{"formula": "Cs₂MoOF₅", "sg": "I4mm", "case": "(100)-oriented surface, film 12.9 angstroms in thickness", "xc": "HSE06", "average distance from each atom to its closest neighbor [Å]": 2.155, "slab thickness d between the centres of the outermost atoms [Å]": 12.36, "shortest nearest-neighbor distance [Å]": 1.686}
{"formula": "NbPd", "sg": "P4/mmm", "case": "(110) surface, 9.8 Å film", "xc": "r2SCAN", "average distance from each atom to its closest neighbor [Å]": 2.739, "slab thickness d between the centres of the outermost atoms [Å]": 7.758, "shortest nearest-neighbor distance [Å]": 2.699}
{"formula": "Cu₂AlTeSe₂", "sg": "Cmc2₁", "case": "(100)-oriented surface, film 11.8 angstroms in thickness", "xc": "r2SCAN", "average distance from each atom to its closest neighbor [Å]": 2.384, "slab thickness d between the centres of the outermost atoms [Å]": 10.24, "shortest nearest-neighbor distance [Å]": 2.304}
{"formula": "TaRh₃", "case": "thin (111)-oriented layer, roughly 11 Å in thickness, outermost Rh sites occupied by Pd", "xc": "PBEsol", "average distance from each atom to its closest neighbor [Å]": 2.651, "out-of-plane distance between the outermost atoms [Å]": 8.995, "substituent–host nearest-neighbor distance in the film [Å]": 2.712}
{"formula": "BaPb₂C₂O₆F₂", "sg": "R-3m", "case": "two-dimensional crystal, 3 layers thick", "xc": "r²SCAN+rVV10", "average distance from each atom to its closest neighbor [Å]": 1.685, "out-of-plane distance between the outermost atoms [Å]": 21.03, "avg. interlayer spacing [Å]": 7.763}
{"formula": "CoPt2Cu", "case": "(110) film, about 8 Å thick, with Rh for the outermost Co", "xc": "PBEsol", "average distance from each atom to its closest neighbor [Å]": 2.583, "out-of-plane distance between the outermost atoms [Å]": 5.751, "substituent–host nearest-neighbor distance in the film [Å]": 2.612}
{"formula": "YScInN₃", "sg": "Pmmn", "case": "(010)-oriented surface, film 11.8 angstroms in thickness", "xc": "HSE06", "average distance from each atom to its closest neighbor [Å]": 2.287, "slab thickness d between the centres of the outermost atoms [Å]": 9.530, "shortest nearest-neighbor distance [Å]": 2.176}
{"formula": "CeRuSn", "sg": "C2/m", "case": "(001)-oriented surface, film 9.6 angstroms in thickness", "xc": "r2SCAN", "average distance from each atom to its closest neighbor [Å]": 2.372, "slab thickness d between the centres of the outermost atoms [Å]": 7.871, "shortest nearest-neighbor distance [Å]": 2.145}
{"formula": "CsMo₃S₃", "sg": "P6₃/m", "case": "(0001)-oriented surface, film 8.8 angstroms in thickness", "xc": "r2SCAN", "average distance from each atom to its closest neighbor [Å]": 2.602, "slab thickness d between the centres of the outermost atoms [Å]": 6.683, "shortest nearest-neighbor distance [Å]": 2.434}
{"formula": "La₅As₄Bi", "sg": "R-3m", "case": "(11-20)-oriented surface, film 6.5 angstroms in thickness", "xc": "r2SCAN", "average distance from each atom to its closest neighbor [Å]": 3.056, "slab thickness d between the centres of the outermost atoms [Å]": 5.099, "shortest nearest-neighbor distance [Å]": 2.998}
{"formula": "Y₅InTe₄", "case": "thin (001)-oriented layer, ~9 Å thick, indexed on the ordered crystal's axes, outermost In replaced by Al", "xc": "PBEsol", "average distance from each atom to its closest neighbor [Å]": 2.964, "out-of-plane distance between the outermost atoms [Å]": 6.423, "substituent–host nearest-neighbor distance in the film [Å]": 2.931}
{"formula": "Hf3Pt2PdZnIn2", "sg": "Amm2", "case": "(010) surface, 12.9 Å film", "xc": "r2SCAN", "average distance from each atom to its closest neighbor [Å]": 2.674, "slab thickness d between the centres of the outermost atoms [Å]": 10.91, "shortest nearest-neighbor distance [Å]": 2.576}
{"formula": "HfPdCuIn", "sg": "F-43m", "case": "(110)-oriented surface, film 11.3 angstroms in thickness", "xc": "r2SCAN", "average distance from each atom to its closest neighbor [Å]": 2.748, "slab thickness d between the centres of the outermost atoms [Å]": 9.298, "shortest nearest-neighbor distance [Å]": 2.708}
{"formula": "Ti₂Nb", "sg": "I4/mmm", "case": "(001)-oriented surface, film 4.4 angstroms in thickness", "xc": "r2SCAN", "average distance from each atom to its closest neighbor [Å]": 2.791, "slab thickness d between the centres of the outermost atoms [Å]": 2.786, "shortest nearest-neighbor distance [Å]": 2.786}
{"formula": "SrAg2SeTe", "sg": "P3m1", "case": "(11-20) surface, 9.0 Å film", "xc": "HSE06", "average distance from each atom to its closest neighbor [Å]": 2.778, "slab thickness d between the centres of the outermost atoms [Å]": 7.522, "shortest nearest-neighbor distance [Å]": 2.641}
{"formula": "Mn₂ZrGe₂", "case": "thin (100)-oriented layer, ~8 Å thick, indexed on the ordered crystal's axes, outermost Mn replaced by Fe", "xc": "PBEsol", "average distance from each atom to its closest neighbor [Å]": 2.455, "out-of-plane distance between the outermost atoms [Å]": 6.160, "substituent–host nearest-neighbor distance in the film [Å]": 2.370}
{"formula": "Co6Al5Ge", "sg": "Cmmm", "case": "(010) surface, 18.0 Å film", "xc": "PBEsol", "average distance from each atom to its closest neighbor [Å]": 2.409, "slab thickness d between the centres of the outermost atoms [Å]": 16.48, "shortest nearest-neighbor distance [Å]": 2.319}
{"formula": "ordered GaP₀.₄Sb₀.₆", "sg": "R3m", "case": "(11-20)-oriented surface, film 8.3 angstroms in thickness", "xc": "r2SCAN", "average distance from each atom to its closest neighbor [Å]": 2.462, "slab thickness d between the centres of the outermost atoms [Å]": 7.235, "shortest nearest-neighbor distance [Å]": 2.322}
{"formula": "HfPt₂Si₂", "sg": "I4/mmm", "case": "(100)-oriented surface, film 5.9 angstroms in thickness", "xc": "r2SCAN", "average distance from each atom to its closest neighbor [Å]": 2.472, "slab thickness d between the centres of the outermost atoms [Å]": 4.739, "shortest nearest-neighbor distance [Å]": 2.340}
{"formula": "FeAlGe", "sg": "P4/nmm", "case": "(001) surface, 5.5 Å film", "xc": "r2SCAN", "average distance from each atom to its closest neighbor [Å]": 2.414, "slab thickness d between the centres of the outermost atoms [Å]": 3.054, "shortest nearest-neighbor distance [Å]": 2.374}
{"formula": "MoRu3Ni2", "sg": "Amm2", "case": "(010) surface, 4.0 Å film", "xc": "PBEsol", "average distance from each atom to its closest neighbor [Å]": 2.421, "slab thickness d between the centres of the outermost atoms [Å]": 2.512, "shortest nearest-neighbor distance [Å]": 2.265}
{"formula": "MgWRh₂", "sg": "P4/mmm", "case": "(110)-oriented surface, film 4.0 angstroms in thickness", "xc": "r2SCAN", "average distance from each atom to its closest neighbor [Å]": 2.576, "slab thickness d between the centres of the outermost atoms [Å]": 2.240, "shortest nearest-neighbor distance [Å]": 2.503}
{"formula": "Ru", "sg": "R-3m", "case": "(11-20) surface, 5.4 Å film", "xc": "r2SCAN", "average distance from each atom to its closest neighbor [Å]": 2.554, "slab thickness d between the centres of the outermost atoms [Å]": 3.799, "shortest nearest-neighbor distance [Å]": 2.551}
{"formula": "SrPdP", "sg": "P6₃/mmc", "case": "(11-20)-oriented surface, film 4.1 angstroms in thickness", "xc": "r2SCAN", "average distance from each atom to its closest neighbor [Å]": 2.541, "slab thickness d between the centres of the outermost atoms [Å]": 2.139, "shortest nearest-neighbor distance [Å]": 2.240}
{"formula": "Ta₂Nb₂CN", "sg": "P3m1", "case": "(11-20)-oriented surface, film 6.2 angstroms in thickness", "xc": "r2SCAN", "average distance from each atom to its closest neighbor [Å]": 2.094, "slab thickness d between the centres of the outermost atoms [Å]": 4.621, "shortest nearest-neighbor distance [Å]": 2.030}
{"formula": "L21 TiCo₂Al", "case": "(110)-oriented surface, film 4.1 angstroms in thickness", "xc": "r2SCAN", "remark": "doubtful", "average distance from each atom to its closest neighbor [Å]": 2.364, "slab thickness d between the centres of the outermost atoms [Å]": 2.122, "shortest nearest-neighbor distance [Å]": 2.334}
{"formula": "TiCu₂", "sg": "P6/mmm", "case": "(10-10)-oriented surface, film 3.6 angstroms in thickness", "xc": "r2SCAN", "average distance from each atom to its closest neighbor [Å]": 2.483, "slab thickness d between the centres of the outermost atoms [Å]": 2.461, "shortest nearest-neighbor distance [Å]": 2.461}
{"formula": "CaMgAuIn", "sg": "Cmc2₁", "case": "(010)-oriented surface, film 10.4 angstroms in thickness", "xc": "r2SCAN", "average distance from each atom to its closest neighbor [Å]": 2.830, "slab thickness d between the centres of the outermost atoms [Å]": 8.979, "shortest nearest-neighbor distance [Å]": 2.700}
{"formula": "RbK₃Na₂As₂", "sg": "P3m1", "case": "(11-20)-oriented surface, film 8.0 angstroms in thickness", "xc": "HSE06", "average distance from each atom to its closest neighbor [Å]": 3.157, "slab thickness d between the centres of the outermost atoms [Å]": 7.801, "shortest nearest-neighbor distance [Å]": 2.864}
{"formula": "Ru₂Co₃", "sg": "C2/m", "case": "(100)-oriented surface, film 3.6 angstroms in thickness", "xc": "r2SCAN", "average distance from each atom to its closest neighbor [Å]": 2.453, "slab thickness d between the centres of the outermost atoms [Å]": 2.627, "shortest nearest-neighbor distance [Å]": 2.445}
{"formula": "Sc₂Zr₃N₄", "sg": "P-3m1", "case": "(10-10)-oriented surface, film 11.1 angstroms in thickness", "xc": "r2SCAN", "average distance from each atom to its closest neighbor [Å]": 2.172, "slab thickness d between the centres of the outermost atoms [Å]": 9.905, "shortest nearest-neighbor distance [Å]": 2.015}
{"formula": "Pt₂Zn₄AlSi", "case": "thin (11-20)-oriented layer, ~10 Å thick, indexed on the ordered crystal's axes, outermost Pt replaced by Pd", "xc": "PBEsol", "average distance from each atom to its closest neighbor [Å]": 2.492, "out-of-plane distance between the outermost atoms [Å]": 8.620, "substituent–host nearest-neighbor distance in the film [Å]": 2.327}